Q: What does r2SCAN+rVV10 give for Si2C3 (space group R3m) (at a pressure of 6 GPa) (remark: doubtful: the cells may differ in a second way, such as a distortion that only some of them made, so their differences needn't come from the stated change)?
A: The density of states within about 0.2 eV of the Fermi energy is 0.052 states/eV per atom.

Q: What does DFT (PBEsol) give for Ta2SiC (space group P6_3/mmc)?
A: The density of states within about 0.2 eV of the Fermi energy is 0.329 states/eV per atom.

Task: estimate the DFT (r2SCAN) result for Ba3O (space group Cmme).
Answer: density of states within about 0.2 eV of the Fermi energy 1.059 states/eV per atom

Q: What does AM05 give for Ag2CuSn2 (space group C2/m) (using the Ag2CuAl2 cell parameters)?
A: The density of states within about 0.2 eV of the Fermi energy is 0.279 states/eV per atom.

Task: estimate the DFT-LDA result for ScMnNS (space group P4/mmm).
Answer: density of states within about 0.2 eV of the Fermi energy 0.482 states/eV per atom, Fermi velocity averaged over the Fermi surface 5.072 10⁵ m/s, spin polarization around the Fermi energy -38.65 % and largest local magnetic moment (spin contribution) 2.934 μ_B

Task: estimate the r2SCAN+D4 result for Cu2ZnSi2 (space group C2/m) (ε_biax = +2% in the (001) plane).
Answer: density of states within about 0.2 eV of the Fermi energy 0.307 states/eV per atom

Task: estimate the DFT (PBEsol) result for ordered HgS0.5Se0.5 (space group I4_1/amd).
Answer: density of states within about 0.2 eV of the Fermi energy 0.486 states/eV per atom

Q: What does DFT (PBEsol) give for Sb2O2Se (space group Immm) (at a pressure of 1.5 GPa)?
A: The density of states within about 0.2 eV of the Fermi energy is 0.089 states/eV per atom.

Q: What does DFT (r2SCAN) give for MnPd2PtNi4 (space group P4/mmm)?
A: The density of states within about 0.2 eV of the Fermi energy is 0.980 states/eV per atom, the spin polarization around the Fermi energy is -67.25 %, the largest local magnetic moment (spin contribution) is 3.967 μ_B and the atomic orbital magnetic moment (most magnetic element) is 0.008 μ_B.

Task: estimate the vdW-DF2 result for PtPd3Ni2Si3 (space group Amm2) (ε_biax = +0.75% in the (001) plane).
Answer: density of states within about 0.2 eV of the Fermi energy 0.246 states/eV per atom

Task: estimate the DFT (r2SCAN) result for Na2CuSbS4 (space group Amm2) (ε_biax = +1.5% in the (001) plane) (remark: doubtful).
Answer: density of states within about 0.2 eV of the Fermi energy 0.637 states/eV per atom and energy relative to the unstrained structure 1.288 meV/atom

Q: What does BEEF-vdW give for Cu6Sn (space group R-3m) (using the Cu6Ge cell parameters)?
A: The density of states within about 0.2 eV of the Fermi energy is 0.282 states/eV per atom.

Q: What does rMS-RPBEl give for AgCu2GaTe4 (space group I-42m) (+2% biaxial strain in the (001) plane)?
A: The density of states within about 0.2 eV of the Fermi energy is 0.587 states/eV per atom.

Task: estimate the r2SCAN+D3(BJ) result for rhombohedral Bi (space group R-3m) (+2.25% shear strain between [1-100] and [11-20]) (remark: doubtful: the k-mesh, or the interpolation on it, may be too coarse).
Answer: density of states within about 0.2 eV of the Fermi energy 0.076 states/eV per atom

Task: estimate the DFT (PBEsol) result for Sc3NiCu2Al3 (space group P-62m).
Answer: density of states within about 0.2 eV of the Fermi energy 0.567 states/eV per atom

Q: What does rSCAN give for Sr2Au3AlGe4 (space group P-4m2)?
A: The density of states within about 0.2 eV of the Fermi energy is 0.287 states/eV per atom.

Q: What does hybrid DFT (HSE06) give for WPd2Se6 (space group C2/m)?
A: The density of states within about 0.2 eV of the Fermi energy is 0.448 states/eV per atom.

Q: What does DFT (PBEsol) give for CdO (space group Fm-3m)?
A: The density of states within about 0.2 eV of the Fermi energy is 0.236 states/eV per atom and the Fermi velocity averaged over the Fermi surface is 2.310 10⁵ m/s.

Q: What does hybrid DFT (HSE06) give for TiTa2C (space group Cmmm)?
A: The density of states within about 0.2 eV of the Fermi energy is 0.406 states/eV per atom and the Fermi velocity averaged over the Fermi surface is 4.771 10⁵ m/s.

Q: What does DFT (r2SCAN) give for YSc2S3 (space group P-3m1) (-3% strain applied along the [11-20] axis)?
A: The density of states within about 0.2 eV of the Fermi energy is 0.461 states/eV per atom, the energy relative to the unstrained structure is 5.933 meV/atom and the stress along the uniaxial loading direction (positive for tension) is -3.312 GPa.

Task: estimate the r2SCAN+rVV10 result for SnMo2S2Se4 (space group P3m1).
Answer: density of states within about 0.2 eV of the Fermi energy 0.254 states/eV per atom

Task: estimate the HSE12s result for PtSn4 (space group Ccce) (strained +1.5% in shear between [010] and [001]).
Answer: density of states within about 0.2 eV of the Fermi energy 0.249 states/eV per atom, energy relative to the unstrained structure 0.553 meV/atom and shear stress τ 0.441 GPa

Q: What does DFT (r2SCAN) give for Y3NiAg2 (space group P4/mmm)?
A: The density of states within about 0.2 eV of the Fermi energy is 0.733 states/eV per atom, the GH is 30.78 GPa, the Young's modulus (Voigt–Reuss–Hill average) is 81.53 GPa, the c11 is 125.5 GPa, the c12 is 49.80 GPa and the c13 is 57.84 GPa.

Q: What does hybrid DFT (HSE06) give for Co2Ag2Ir3 (space group Cm) (ε_biax = +1.6% in the (001) plane) (remark: doubtful: it relaxed to a cell whose proportions differ from the given one's by over 8%)?
A: The density of states within about 0.2 eV of the Fermi energy is 0.346 states/eV per atom, the spin polarization around the Fermi energy is -4.55 %, the largest local magnetic moment (spin contribution) is 2.354 μ_B, the energy relative to the unstrained structure is 5.591 meV/atom and the avg. in-plane stress (+ = tension) is 3.621 GPa.